r2SCAN+rVV10 predicts that the (210) surface of ThWSn2 (Pnma) has a γ_surf of 0.95 J/m^2.
r2SCAN+U+rVV10 gives the (111) surface of Ti4VO8 (P1) a γ_surf of 1.07 J/m^2.
r2SCAN+rVV10 gives the (310) surface plane of orthorhombic Na₂AuAs (Cmcm) a γ_surf of 0.69 J/m^2.
DFT (r2SCAN) predicts that the (100) surface of Ti4Sb3 (I-43d) has a γ_surf of 1.05 J/m^2.
DFT (r2SCAN) predicts that the (101̄) surface plane of triclinic Mg₂Mn₃O₇ (P1̄) has a γ_surf of 0.99 J/m^2.
DFT (r2SCAN) predicts that the (121) surface plane of orthorhombic NiIn₂O₄ (Imma) has a γ_surf of 1.33 J/m^2.
DFT (r2SCAN) gives the (112̄6) surface plane of rhombohedral Cr₃N₂ (R3̄c) a γ_surf of 1.64 J/m^2.
DFT (r2SCAN) predicts that the (210) surface plane of tetragonal Mg₂TiO₄ has a γ_surf of 1.50 J/m^2.
RPBE gives the (001) surface plane of orthorhombic Fe₅Co₆Al (Immm) a γ_surf of 2.02 J/m^2.
r2SCAN+rVV10 gives the (110) surface plane of tetragonal AlTa₂O₆ (P4₂/mnm) a γ_surf of 1.15 J/m^2.
DFT (r2SCAN) predicts that the (110) surface of Sr3Bi2O (Cmcm) has a γ_surf of 0.52 J/m^2.
DFT (r2SCAN) predicts that the (111) surface plane of tetragonal ScPt₅Ge (P4/mmm) has a γ_surf of 1.94 J/m^2.
r2SCAN+rVV10 predicts that the (111) surface plane of cubic NaLi₂Bi (Fm3̄m) has a γ_surf of 0.52 J/m^2.
r2SCAN+rVV10 predicts that the (11̄1) surface plane of triclinic Ga₈P₈Se₃₁S (P1) has a γ_surf of 0.18 J/m^2.
r2SCAN+rVV10 predicts that the (022̄1) surface plane of rhombohedral HgCdSeS (R3m) has a γ_surf of 0.50 J/m^2.
DFT (r2SCAN) gives the (100) surface of Ni2CrSe4 (Cm) a γ_surf of 0.49 J/m^2.
r2SCAN+rVV10 predicts that the (101̄) surface plane of monoclinic Pb₁₅CuS₄₈ (Cm) has a γ_surf of 0.24 J/m^2.
r2SCAN+rVV10 gives the (021) surface plane of monoclinic Ag₈In₇ZrTe₈Se₈ (C2) a γ_surf of 0.37 J/m^2.
DFT (r2SCAN) predicts that the (11-2) surface of Sr5Si2N6 (C2/c) has a γ_surf of 0.91 J/m^2.
DFT (r2SCAN) gives the (101̄1) surface plane of rhombohedral Rb₆PdGe₂ (R3̄m) (remark: perhaps lowered by a distortion) a γ_surf of 0.16 J/m^2.
DFT (r2SCAN) predicts that the (110) surface plane of half-Heusler HfCoSb (F4̄3m) (spin polarization neglected) has a γ_surf of 1.94 J/m^2.
r2SCAN+rVV10 predicts that the (010) surface plane of monoclinic OsPdSb₆ (C2/m) has a γ_surf of 1.05 J/m^2.
r2SCAN+rVV10 predicts that the (221) surface plane of orthorhombic Hf₄O (Cmce) has a γ_surf of 2.26 J/m^2.
DFT (r2SCAN) gives the (310) surface plane of tetragonal Ra₃GeO₅ (I4/mcm) (remark: perhaps lowered by a distortion) a γ_surf of 1.09 J/m^2.